Calculated properties

At the r²SCAN+rVV10 + harmonic transition-state theory on rescaled r²SCAN geometries and vibrations level, O migration by the interstitial mechanism in Ni2Al3 (P-3m1) (in the fastest direction, within the (001) plane, under 1 bar each of H2O and H2, as if the solution stayed dilute and no compound formed) (remark: not checked against measurements; a lower path may have been missed; reaching this path from the most stable site may cost more; beyond the dilute limit, so only a formal value) shows a log₁₀ of the permeability Φ (atoms m⁻¹ s⁻¹) at 100 °C of 12.9, a log₁₀ of the permeability Φ (atoms m⁻¹ s⁻¹) at 400 °C of 16.0 and a log₁₀ of the permeability Φ (atoms m⁻¹ s⁻¹) at 800 °C of 17.6.